Compound, Symmetry, System, Method, Remark, Result
TaNbC2, -, "(110) film, about 11 Å thick ({100} on the underlying cubic axes), with Ti for the outermost Nb", GGA-PBEsol, doubtful, density of states within about 0.2 eV of the Fermi level 0.387 states/eV per atom
RbTeTl, "Pnma, No. 62", "neutral native Tl interstitial (Tl_i), 24-atom cell, μi = μi(pure element)", PBEsol+D3(BJ), doubtful: it includes the strain energy of another functional's geometry, formation energy 0.89 eV
CNb, "I4/mmm, No. 139", "substitutional S impurity at the C site (SC), doped with 12.5% sulfur and biaxially strained by +1.6% in the (001) plane", GGA-PBEsol, -, density of states within about 0.4 eV of the Fermi level 0.310 states/eV per atom
InTe, -, "thin (110)-oriented layer, about 11 Å thick, with lead in place of the outermost indium", GGA-PBE, -, density of states within about 0.2 eV of the Fermi level 0.377 states/eV per atom
AlNi, "Cmmm, No. 65", "substitutional Mn impurity at the Ni site (MnNi), doped with 25% manganese and biaxially strained by +1.6% in the (110) plane", DFT-LDA, -, density of states within about 0.4 eV of the Fermi level 0.385 states/eV per atom
LiPN2, I-42d, "(110) surface, 6.4 Å film", HSE06@PBE, -, electron affinity 2.43 eV
Al3GaIn4Se4Te4, -, 2D sheet, PBE0@PBE, doubtful, ionization potential 5.75 eV
K2As2SnS6, P-3, "Mg substituting for As, 1 in 6", PET-OMat-S (machine-learned potential), -, substitution energy -0.74 eV